Q: What does r2SCAN+rVV10 give for an M-phase (P21/c) HfO2 (011) film with 4 layers of metal ions and vacuum on both sides (bare surfaces) (remark: not checked against measurements)?
A: The surface energy (mean of both faces) is 1.91 J/m², the energy measured from that of the bulk P21/c monoclinic structure is 1109.2 meV per cation and the magnitude of the vacuum-level step across the film is 0.00 eV.

Task: estimate the r2SCAN+rVV10 result for a free-standing (001) film of 16 cation layers cut from rutile (P42/mnm) GeO2 (bare) (remark: not checked against measurements).
Answer: surface energy (mean of both faces) 2.57 J/m², E − E_bulk(rutile, P42/mnm) 388.7 meV per cation and magnitude of the vacuum-level step across the film 0.00 eV

Task: estimate the one-shot HSE06 on r2SCAN+rVV10 orbitals and geometries result for a substrate-free ZrO2 film 8 cation layers thick, cut parallel to the (111) plane of the non-polar Pbcn crystal (indices in the a, b, c = 5.0, 5.6, 5.2 Å setting, adsorbate-free) (remark: not checked against measurements; the Pbcn crystal isn't quite a minimum; it may have no barrier to the lower form; only metastable).
Answer: surface energy (mean of both faces) 1.21 J/m² and energy measured from that of the bulk P21/c monoclinic structure 336.7 meV per cation

Q: What does LDA on r2SCAN+rVV10 geometries give for a polar o-phase (Pca21) Hf0.5Zr0.5O2 (010) film with 6 layers of metal ions and vacuum on both sides (polarization along c, alternating Hf and Zr planes, 1 O per 27 Å² cell on each surface replaced by 2 Cl each) (remark: not checked against measurements)?
A: The surface energy (mean of both faces, relative to the crystal and free HCl and H2O at 0 K) is 0.95 J/m², the relative energy (references: monoclinic P21/c bulk, free HCl and free H2O, 0 K) is 306.9 meV per cation, the bulk energy of the parent phase with respect to monoclinic P21/c bulk is 43.3 meV per cation, the reaction energy relative to the bare film per O replaced by 2 Cl, consuming HCl and releasing H2O (negative if favorable) is -1.775 eV and the magnitude of the vacuum-level step across the film is 0.00 eV.

Q: What does r2SCAN on r2SCAN+rVV10 geometries give for a free-standing (11-20) film of 7 cation layers cut from wurtzite (P63mc) AlN (bare) (remark: not checked against measurements)?
A: The surface energy (mean of both faces) is 2.54 J/m², the E − E_bulk(wurtzite, P63mc) is 605.5 meV per cation and the magnitude of the vacuum-level step across the film is 0.00 eV.

Q: What does r2SCAN+rVV10 give for a freestanding (10-10)-oriented α-Al2O3 (corundum structure, R-3c) film 12 cation layers thick (indexed in a 4.8 × 4.8 × 13.0 Å basis, double-sided NH3 adsorption, 2 per side per 62 Å² cell) (remark: not checked against measurements)?
A: The surface energy (mean of both faces, relative to the crystal and free NH3 at 0 K) is 1.62 J/m², the formation energy from bulk corundum (α, R-3c) and free NH3 molecules at 0 K is 259.1 meV per cation and the binding energy per adsorbed NH3 relative to the pristine film (negative for favorable binding) is -2.000 eV.

Task: estimate the r2SCAN+rVV10//rev-vdW-DF2 result for the (201) surface of TiSi [Pnma] (outer planes as cut: Si/Si/TiSi/Ti at depths of 0.0/0.3/0.9/1.5 Å, axes: 6.5 × 3.6 × 5.0 Å) (remark: not checked against measurements).
Answer: surface energy (at mid-range chemical potentials) 2.51 J/m²

Task: estimate the rev-vdW-DF2 result for the (111) surface plane of PtSi (platinum silicide) [Pnma, #62] (outer planes as cut: Pt/Si/Si/Pt at depths of 0.0/0.1/0.2/0.3 Å, axes: 5.7 × 3.6 × 6.0 Å) (remark: not checked against measurements).
Answer: surface energy 1.53 J/m²

Task: estimate the PBEsol on r2SCAN+rVV10 geometries result for a freestanding (210)-oriented brookite (Pbca) TiO2 film 5 cation layers thick (indices in the a, b, c = 9.2, 5.4, 5.1 Å setting, adsorbate-free) (remark: not checked against measurements).
Answer: surface energy (mean of both faces) 0.80 J/m² and magnitude of the vacuum-level step across the film 0.00 eV

Task: estimate the LDA on r2SCAN+rVV10 geometries result for a free-standing (0001) film of 4 cation layers cut from wurtzite (P63mc) ZnO (2×2 cell, with 2 × (F⁻ added on the positive face and H⁺ added on the negative face) per 36 Å² cell) (remark: not checked against measurements).
Answer: surface energy (mean of both faces, relative to the crystal and free HF at 0 K) 0.37 J/m² and E − E(bulk P63mc wurtzite + free HF) at 0 K 103.3 meV per cation

Q: What does r2SCAN+rVV10//rev-vdW-DF2 give for the (310) surface plane of CoSi (cobalt monosilicide) [P2_13, #198] (outer planes as cut: Si/Co/Si/Co at depths of 0.0/0.1/0.4/0.6 Å) (remark: not checked against measurements)?
A: The surface energy is 2.82 J/m².

Task: estimate the optB88-vdW//rev-vdW-DF2 result for the (101) surface plane of ZrAl3 (zirconium trialuminide) [I4/mmm, #139] (outer planes as cut: Al/Al/Zr/Al at depths of 0.0/0.5/1.0/1.5 Å, axes: 4.0 × 4.0 × 17.3 Å) (remark: not checked against measurements).
Answer: surface energy (at mid-range chemical potentials) 1.65 J/m²